{"compound": "In₃Ga₃S₂Se₄", "space_group": "Cm, no. 8", "system": "-3% uniaxial strain parallel to [100]", "method": "GLLB-SC", "average electron effective mass [m_e]": 0.15}
{"compound": "TaW₂Mo₂", "space_group": "C2/m, no. 12", "system": "(001) in-plane biaxial strain of +0.8%", "method": "EAM (force field)", "total energy per atom referenced to zero strain [meV atom⁻¹]": 2.939, "average of the two in-plane principal stresses (tension taken as positive) [GPa]": 3.617}
{"compound": "ordered PtNiGe₀.₅Si₁.₅", "space_group": "Pm, no. 6", "system": "-1% uniaxial strain parallel to [100]", "method": "DFT (PBEsol)", "longest Pt bond length in the first coordination shell [Å]": 2.862, "⟨ε⊥⟩ [%]": 0.360}
{"compound": "ordered PbCd₁.₅Zn₀.₅Se₃", "space_group": "P4/mmm, no. 123", "system": "pressure: 2 GPa", "method": "r2SCAN meta-GGA", "unit-cell parameter a [Å]": 4.119, "length of lattice vector c [Å]": 16.90, "ρ_calc [g cm⁻³]": 7.479, "mean nearest-neighbor separation [Å]": 2.747, "shortest Pb nearest-neighbour distance [Å]": 2.913, "longest Pb bond length in the first coordination shell [Å]": 2.983}
{"compound": "ScYGaN₃", "space_group": "P3m1, no. 156", "system": "in the ScInGaN₃ lattice", "method": "DFT (PBEsol)", "mean nearest-neighbor separation [Å]": 2.202, "⟨d⟩ from the Y site to its 6 NNs [Å]": 2.315}
{"compound": "BaPbZr₂O₆", "space_group": "Pmm2, no. 25", "system": "(001) in-plane biaxial strain of -3%", "method": "SevenNet-0 (machine-learned potential)", "volume per atom [A^3/atom]": 15.1}
{"compound": "Nb2S3Se", "space_group": "P3m1", "system": "-2% biaxial strain in the (0001) plane", "method": "GFN1-xTB (tight binding)", "electronic DOS in a window of about ±0.2 eV centered on the Fermi energy [states/eV per atom]": 1.425, "total energy per atom referenced to zero strain [meV atom⁻¹]": 4.392, "average of the two in-plane principal stresses (tension taken as positive) [GPa]": -2.405}
{"compound": "marcasite-type RuAs₂", "space_group": "Pnnm, no. 58", "system": "+1.5% uniaxial strain parallel to [010]", "method": "DFT (PBE)", "lowest zone-center optical phonon frequency (negative if imaginary) [cm⁻¹]": 124.9}
{"compound": "Ru3Ni5Ge2Si2", "space_group": "P3m1", "method": "DFT (PBEsol)", "volume per atom [A^3/atom]": 11.9}
{"compound": "ordered W₀.₅Mo₀.₅Te₂", "space_group": "P6̄m2, no. 187", "method": "optB88-vdW", "volume per atom [A^3/atom]": 27.4}
{"compound": "SnPbGe₂", "space_group": "P4̄m2, no. 115", "system": "(110) in-plane biaxial strain of -0.5%", "method": "DFT (PBEsol)", "total energy per atom referenced to zero strain [meV atom⁻¹]": 0.381, "average of the two in-plane principal stresses (tension taken as positive) [GPa]": -0.363}
{"compound": "GeSc₃SbSe₇", "space_group": "P3m1, no. 156", "method": "DFT (PBEsol)", "average electron effective mass [m_e]": 0.91}